First-principles data

Task: estimate the HSE06 on r²SCAN geometries result for substitutional Ni on the Si site at a perfect 60° dislocation in cubic Si (Fd-3m) (Burgers vector 1/2⟨110⟩, line along ⟨110⟩, glide plane (111), core structure: glide set, with a 5/7 ring and its core atoms paired along the line, one defect per 15.4 Å of line) (remark: the same calculation in r2SCAN missed its lab check).
Answer: binding energy to the dislocation (positive = attractive) for a mid-gap Fermi level, charge state 0 at the core and -1 in the bulk 2.22 eV and defect–dislocation interaction energy at defect charge q = 0, with attraction counted as positive 2.22 eV

Q: What does PBEsol on HSE06 geometries give for Sc replacing Ga next to a missing Ga atom in GaN (charge -1, spin 1, about Cs symmetry, nucleus: Ga with 4 N at 1.85 to 1.98 Å, 3.31 Å from the atom with the most spin, mean of 2 alike)?
A: The ⁶⁹Ga quadrupole coupling constant is -22.7 MHz and the spin density integrated over the atom's Voronoi cell is 0.000 electrons.

Task: estimate the LAK on r²SCAN geometries result for an In atom (bonded to 6 O; 3.06 Å from the defect) at interstitial H (charge +1; as a hydroxyl; nearest metals Ga at 2.4 Å, Zn at 2.5 Å, In at 2.6 Å, In at 3.1 Å and Zn at 3.1 Å) in a-InGaZnO$_{4}$ model prepared by cooling at 3 K/ps (remark: such values missed their lab check, which had only other elements; a learned potential made the glass).
Answer: indium-115 quadrupolar coupling C_Q -173 MHz

Task: estimate the r²SCAN result for an In atom (bonded to 5 O; 3.19 Å from the defect) (the higher in shift of 2 such) at interstitial H (charge +1; as a hydroxyl; nearest metals In at 2.5 Å, In at 2.6 Å, In at 2.7 Å, In at 2.8 Å and In at 3.2 Å) in amorphous oxide of In and Zn in the atomic ratio 5:1 (remark: not checked against measurements; a learned potential made the glass; without the cell's charged background, about 0.2 eV higher per unit of positive charge; with the core hole its sign may differ).
Answer: In 1s binding energy shift in the initial-state approximation, relative to the In mean in the pristine film 0.10 eV and change in the atom's initial-state In 1s binding energy on introducing the defect 0.14 eV

Task: estimate the r²SCAN + T-matrix and Boltzmann transport result for Se replacing O in rutile SnO$_{2}$ (P4$_{2}$/mnm) (neutral, Se relaxed off the site, 1e20 defects/cm³) (remark: this method missed its lab check).
Answer: 300 K lattice thermal conductivity k$_{⊥c}$ 27.8 W/m-K and c-axis lattice thermal conductivity κ$_{L}$ at 300 K 40.6 W/m-K

Task: estimate the HSE result for Mo on Si's site in 4H-SiC (P63mc) (4H polytype, charge 0, spin 1, on the quasi-cubic site of Si, about C3v symmetry, nucleus: C with 3 Si at 1.86 to 1.87 Å and 1 Mo at 2.02 Å, 2.02 Å from the atom with the most spin, mean of 3 alike).
Answer: smallest-magnitude principal value of the ¹³C hyperfine tensor -11.2 MHz, principal ¹³C hyperfine coupling constant of intermediate magnitude -12.7 MHz, ¹³C hyperfine principal value A$_{zz}$ (largest in magnitude) -13.5 MHz and core-polarization correction to the ¹³C Fermi-contact hyperfine coupling 1.08 MHz

Q: What does HSE06 on r²SCAN geometries give for an H atom (neighbours Ga at 1.63 Å (which has 4 O); nearest O at 2.48 and 2.64 Å) at an O vacancy holding one H (charge -1; as H on metal; the missing O was bonded to 1 In, 2 Ga and 1 Zn; nearest metals Ga at 1.6 Å, Ga at 1.8 Å, Zn at 2.5 Å, In at 2.8 Å and Ga at 3.3 Å) in amorphous In-Ga-Zn oxide (In:Ga:Zn = 2:3:1) (remark: such values missed their lab check, which had only other elements; a learned potential made the glass; metals trap two of the electrons, and in HSE06 such forms are almost never as stable as charge +1)?
A: The ²H NMR quadrupolar coupling parameter C_Q is 0.056 MHz and the EFG asymmetry parameter η is 0.09.

Q: What does HSE give for Ti replacing Hf next to N at an interstitial site in m-HfO$_{2}$ (net spin 0 μB at charge +3 and 1 μB at charge +2, in a metastable form at charge +2) (remark: it has rearranged away from the named sites; such values missed their lab check)?
A: The structural relaxation energy of the q = +3 state from the atomic positions of the q = +2 state is 1.06 eV, the Huang–Rhys factor for lattice relaxation after the charge-state change +2 → +3, evaluated in charge state +3 is 21, the effective phonon energy ħΩ in charge state +3, along the +3/+2 configuration coordinate is 43 meV, the structural relaxation energy of the q = +2 state from the atomic positions of the q = +3 state is 1.08 eV, the Huang–Rhys factor for lattice relaxation after the charge-state change +3 → +2, evaluated in charge state +2 is 23 and the effective phonon energy ħΩ in charge state +2, along the +3/+2 configuration coordinate is 41 meV.

Q: What does PW6B95-D3(BJ)//ωB97X-D3(BJ) give for the gas-phase reaction Hf(CH3O)(MeCp)2(CH3) + cyclo[OSiH2OSiH2] → Hf(OSiH2OSiH2(cyclo[C(CH3)CHCHCHCH]))(CH3O)(MeCp)(CH3) (second reactant: a molecular model of a siloxane ring of two Si; surface modeled: silica) (remark: not checked against measurements)?
A: The enthalpy change of the reaction at 298 K is -59.0 kJ mol⁻¹.

Q: What does r²SCAN+rVV10 give for Ti at the coincidence interface of Cu(111) with two sheets of 2H-MoS2 (most stable site, one solute atom per 1.04 nm², matched at 19:12 surface cells, rotated by 6.6°, MoS2 strained by -0.2% and -0.2%) (remark: an idealized interface, with no sites tried inside the MoS2)?
A: The solute-to-nearest-S distance for the Ti solute is 2.43 Å, the solute-to-nearest-Cu distance for the Ti solute is 2.62 Å, the solute-to-nearest-Mo distance for the Ti solute is 3.17 Å, the Bader charge of the titanium solute is 1.41 e, the Hirshfeld magnetic moment of the titanium solute is 0.00 μ_B and the volume of the Voronoi polyhedron around the Ti solute is 13.1 Å³.

Q: What does harmonic transition-state theory on r²SCAN+rVV10//rev-vdW-DF2 give for MoOCl$_{4}$* + H* → MoOCl$_{3}$* + HCl* over Mo(321) at an H precoverage of 10.8 per nm² (1.11 nm² cell) (remark: the same calculation in rev-vdW-DF2 missed its lab check on clean surfaces' barriers; it may split as it lands; close to its periodic image, so may depend on the cell's size; the path's real top is probably higher; only an estimate, as no saddle converged; may be too fast, as any rise to the separated fragments isn't counted; further bonds break past the saddle)?
A: The log₁₀(k$_{1}$/s⁻¹), forward step, per site with θ = 1 for each adsorbed reactant, T = 200 °C is 4.1, the log₁₀(k$_{1}$/s⁻¹), forward step, per site with θ = 1 for each adsorbed reactant, T = 300 °C is 5.9 and the log₁₀(k$_{1}$/s⁻¹), forward step, per site with θ = 1 for each adsorbed reactant, T = 400 °C is 7.2.

Task: estimate the HSE result for Ag replacing Zn next to a missing O atom in ZnO (charge 0, spin 1/2, about Cs symmetry, nucleus: Zn with 3 O at 1.94 to 1.95 Å, 2.77 Å from the atom with the most spin, mean of 2 alike) (remark: this charge is never the stable one; the isotropic part lacks core polarization).
Answer: smallest-magnitude principal value of the ⁶⁷Zn hyperfine tensor 64.6 MHz, intermediate-magnitude principal value of the ⁶⁷Zn hyperfine tensor 65.0 MHz and ⁶⁷Zn A-tensor principal value (largest by magnitude) 84.3 MHz

Q: What does LAK with a full core hole on r²SCAN geometries give for an O atom (neighbours Ga at 1.80 Å (which has 4 O), Ga at 1.86 Å (6 O), Ga at 2.33 Å (5 O); 3.69 Å from the defect) at an O vacancy (charge 0; the missing O was bonded to 3 Ga; nearest metals Ga at 1.3 Å, Ga at 1.4 Å, Ga at 3.0 Å, Ga at 3.2 Å and Ga at 3.5 Å) in amorphous oxide of Ga and Zn in the atomic ratio 5:1 (1 eV broadening, energy scale calibrated to ZnO's measured peak) (remark: such values missed their lab check; a learned potential made the glass; includes a lasting rearrangement of the glass)?
A: The rising-edge energy at 0.25 Mb in the O K-edge absorption spectrum is 531.95 eV, the center of gravity of the O K-edge absorption from 528 to 548 eV is 538.95 eV, the energy of the 1st of 2 peaks in the oxygen K-edge X-ray absorption spectrum is 534.2 eV and the energy position of oxygen K-edge XANES peak 2 of 2 is 541.6 eV.

Task: estimate the PBE0-D4//rev-vdW-DF2 result for solid C9H20BN (SMILES [BH3-][N+]12CCCCC1CCCC2) (molecular crystal, space group Pnma, 4 formula units per primitive cell) (remark: the same calculation in rev-vdW-DF2 missed its lab check on differences between like compounds).
Answer: vibrationless sublimation energy Δ$_{sub}$E at 0 K 84.4 kJ mol⁻¹, molar sublimation enthalpy Δ_subH_m(298 K) 79.3 kJ mol⁻¹ and D4 term of the sublimation energy excluding zero-point and thermal effects 75.8 kJ mol⁻¹

Task: estimate the r²SCAN+rVV10 result for substitutional Ti on the Al sublattice at the NiAl(110)/bilayer graphene coincidence interface (most stable site, one solute atom per 1.04 nm², matched at 9:20 surface cells, rotated by 30°, graphene strained by 0.8% and -1.2%) (remark: an idealized interface, with no sites tried inside the graphene).
Answer: solute-to-nearest-Ni distance for the Ti solute 2.38 Å, solute-to-nearest-Al distance for the Ti solute 2.87 Å, Bader charge of the titanium solute 1.40 e and volume of the Voronoi polyhedron around the Ti solute 11.7 Å³

Task: estimate the transition-state theory on RPBE//r²SCAN+rVV10 result for the ligand transfer F* + GaCl3 → Cl* + GaFCl2, which hands Cl to a top Al atom (originally bonded to 2 O and 2 F) on a-Al$_{2}$O$_{3}$ surface, F surface density 7.2 nm⁻² (1.11 nm² cell) (remark: r2SCAN+rVV10 missed its lab check on barriers; a higher saddle may lie on the way; a lower path may exist; one patch of a glass that a learned potential made; the products lie above the transition state; the surface is metastable, as it has a lower form).
Answer: log10 r (r in s⁻¹ per free site) from the gas phase at 1 Torr, 250 °C -6.2, log10 r (r in s⁻¹ per free site) from the gas phase at 1 Torr, 350 °C -5.2, log10(k/s⁻¹) from the adsorbed state at 150 °C 0.7, log10(k/s⁻¹) from the adsorbed state at 250 °C 3.0 and log10(k/s⁻¹) from the adsorbed state at 350 °C 4.6